crystal; symmetry; theory; remark; heat of formation [eV atom⁻¹]
Au1 Ga1 Te2; I-42d; rev-vdW-DF2; -; -0.2
ordered BeZnS1.25Se0.75; P3m1; DFT-PBEsol; -; -0.8
I6 In2 Pb1; R3; vdW-DF3-opt2; -; -0.8
Au1 Mn3 N1; P-4m2; DFT-HSE06; -; -0.4
Sc6Zn2AlIn3; I4mm; DFT-r2SCAN; -; -0.5
Zr2CSb; P63/mmc; BLYP; -; -0.8
BeHgZn2S4; R3m; DFT-HSE06; -; -0.8
La2 O2 Sr2 Te3; C2/m; DFT-PBEsol; -; -2.3
N4 Ta3 W1; P-6m2; r2SCAN-L; -; -1.0
Ca1 O6 Sb2 Ti1; R3; DFT-PBEsol; -; -2.2
TiPd5P; P4/mmm; TPSS; doubtful: it includes the strain energy of another functional's geometry; -0.6
C3 N1 Zr4; Cmmm; DFT-r2SCAN; -; -1.3
NaSr2AsO; P4/mmm; rMS-RPBEl; -; -1.5
Bi4 Hf1 Pt4 Ti2; I-42m; BEEF-vdW; doubtful: it includes the strain energy of another functional's geometry; -0.4
B1 Ca1 Li1 O3; P-1; r2SCAN+D3(BJ)-ATM; doubtful: it includes the strain energy of another functional's geometry; -2.9
Al3 As4 B2 Sb1; R3m; DFT-HSE06; doubtful: it includes the strain energy of another functional's geometry; -0.1
ordered Hg0.75Zn0.25S0.5Te0.5; Amm2; DFT-r2SCAN; -; -0.3
F1 La1 Pb1 S2; P4/nmm; DFT-r2SCAN; -; -2.1
Nb1 Pd2; Immm; PET-MAD-S 1.6 (machine-learned potential); -; -0.4
ordered In1.5Ga0.5NAs; Cmm2; DFT-r2SCAN; -; -0.1
Cd3 S7 Zn4; R3m; SevenNet-l3i5 (machine-learned potential); -; -0.7
Al1 Ni1 Pd1 Ti1; F-43m; DFT (LDA); -; -0.7
Ni2 Si4 Ti1 V1; P4/mmm; optB86b-vdW; doubtful: it includes the strain energy of another functional's geometry; -0.4
La3SeS2; P-3m1; GAM; -; -1.7